| compound | symmetry | case | theory | remark | result | experiment |
|---|---|---|---|---|---|---|
| rhombohedral LaCsSTe | R3m | - | RPA@r2SCAN | - | E_f -1.90 eV atom⁻¹ | - |
| tetragonal GaAlCu₂Y | I4mm | under an applied pressure of 10 GPa | vdW-DF2 | - | atomic volume 16.8 Å^3/atom | - |
| hexagonal NbCsS₂ | P6̄m2 | - | PET-OMat-S (machine-learned potential) | without LO-TO splitting | highest-frequency Γ mode without LO–TO splitting 361 1/cm | - |
| tetragonal SnRh₆Mo | P4/mmm | +2% (001) biaxial strain | SevenNet-0 (machine-learned potential) | - | E_strain 7.350 meV per atom; average of the two in-plane principal stresses (tension taken as positive) 3.755 GPa | - |
| rhombohedral Zr₃PtS₆Se₂ | R3̄m | uniaxially strained by -1.6% along [0001] | DFT (PBEsol) | - | E_strain 1.286 meV per atom; σ (uniaxial, tension positive) -1.116 GPa | - |
| tetragonal GaIr₃La₂Si₄ | P4̄m2 | under an applied pressure of 1.5 GPa | v2-sregTM | - | computed VBM–CBM gap 0.00 eV | - |
| VSTe | I212121 | - | AM05 | - | electronic density of states near the Fermi level (within about 0.2 eV) 0.707 states/eV per atom; spin polarisation of the electronic states near the Fermi level 99.88 %; maximum local spin moment 1.212 Bohr magnetons | - |
| orthorhombic HgLi₂GeS₂Se₂ | Fmm2 | -2% (001) biaxial strain | DFT (PBEsol) | - | atomic volume 22.1 Å^3/atom | - |
| monoclinic ordered Mg₀.₅Zn₀.₅Se₀.₇₅Te₀.₂₅ | C2 | - | DFT (r2SCAN) | - | E_f -1.05 eV atom⁻¹ | - |
| rhombohedral AgPtF₆ | R3̄ | P1̄ symmetry prior to optimization | DFT (r2SCAN) | - | E_f -1.45 eV atom⁻¹ | - |
| tetragonal WSrPO₂ | P4/mmm | under an applied pressure of 4 GPa | MS2 | - | electronic density of states near the Fermi level (within about 0.2 eV) 0.250 states/eV per atom | - |
| orthorhombic CuNiCoZr | Pmmm | - | DFT (PBEsol) | - | E_f -0.27 eV atom⁻¹ | - |
| hexagonal TaW₃Se₈ | P6̄m2 | - | GFN1-xTB (tight binding) | - | electronic density of states near the Fermi level (within about 0.4 eV) 0.336 states/eV per atom | - |
| monoclinic B₆As₅Sb | Pm | - | mBJ | - | direction-averaged hole mass mh (harmonic mean) 0.271 m_e; median optical excitation energy 5.869 eV | - |
| tetragonal Zr₃Se₂ | I4/mmm | under an applied pressure of 1.5 GPa | rVV10 | - | electronic density of states near the Fermi level (within about 0.2 eV) 0.425 states/eV per atom | - |
| rhombohedral Pt₄GeTe₅ | R3̄m | - | rMS-RPBEl | doubtful: it includes the strain energy of another functional's geometry | E_f -0.18 eV atom⁻¹ | - |
| ThCu2P2 | P-3m1 | - | hybrid DFT (HSE06) | - | computed VBM–CBM gap 0.42 eV | - |
| LaW2SiGeC | P4mm | - | HISS | - | electronic density of states near the Fermi level (within about 0.2 eV) 0.242 states/eV per atom | - |
| Si7C3 | Cm | - | PET-OMAD-S (machine-learned potential) | - | compression modulus 132 GPa | - |
| orthorhombic AtIBr₂ | Cmc2₁ | under an applied pressure of 2 GPa | r2SCAN+D3(BJ) | - | direction-averaged hole mass mh (harmonic mean) 1.125 m_e | - |
| Na | Im-3m | - | MACE-MPA-0 (machine-learned potential) | - | isotropic shear modulus μ (Hill approximation) 2.60 GPa; Young's modulus (Voigt–Reuss–Hill average) 6.97 GPa; c11 8.15 GPa; c12 6.91 GPa; c44 6.01 GPa; Voigt-Reuss-Hill Poisson ratio ν_VRH 0.341 | shear modulus = 2.53 GPa (bcc, 298 K), Young's modulus = 6.8 GPa (bcc), C11 = 7.4 GPa (bcc, 298 K), C12 = 6.3 GPa (cubic, single crystal, 298 K, adiabatic), C44 = 4.2 GPa (bcc), Poisson's ratio = 0.32 (polycrystal) |
| monoclinic ScBr₂I | C2/m | +1.2% (001) biaxial strain | HSE06+D3 | - | computed Eg (direct) 3.919 eV; direction-averaged hole mass mh (harmonic mean) 0.814 m_e; E_strain 1.210 meV per atom; average of the two in-plane principal stresses (tension taken as positive) 0.507 GPa | - |
| tetragonal Ni₃Pt₄Pd | I4/mmm | - | PET-OMat-S (machine-learned potential) | - | E_f -0.08 eV atom⁻¹ | - |
| ZrPoTe | P63mc | - | rev-vdW-DF2 | - | electronic density of states near the Fermi level (within about 0.2 eV) 0.387 states/eV per atom | - |
| orthorhombic ordered Al₀.₆₂₅Ga₀.₃₇₅N | C222 | +1.5% axial strain along [100] at fixed cross-section | mBJ | - | me* 0.37 m_e | - |
| rhombohedral InB₆As₇ | R3 | - | DFT (r2SCAN) | - | compression modulus 120 GPa | - |
| triclinic C₁₈H₁₂N₄ | P1̄ | under an applied pressure of 2 GPa | MVS | - | computed Eg (direct) 1.653 eV | - |
| rhombohedral MoZnF₆ | R3̄ | - | AM05 | - | maximum local spin moment 1.549 Bohr magnetons | - |
| trigonal Ga₂In₄Se₅S | P3m1 | - | r2SCAN+D3(BJ) | - | direction-averaged hole mass mh (harmonic mean) 0.262 m_e | - |
| cubic Al₄HfSc | F4̄3m | - | DFT (PBEsol) | - | lowest optical phonon frequency at Γ (imaginary shown as negative) 145.4 1/cm; reflectance at 589 nm 64.40 %; refractive index at 589 nm 3.850; extinction coefficient at 589 nm 4.442; refractive index at 193 nm 0.875; extinction coefficient at 193 nm 2.949 | - |
| triclinic C₇H₆IN₃O₄S₂ | P1 | - | r2SCAN+D3(BJ) | - | compression modulus 19 GPa | - |
| monoclinic HgCd₂Mg₃Te₆ | Cm | +3% axial strain along [100] at fixed cross-section | M06-SX | - | computed VBM–CBM gap 1.81 eV | - |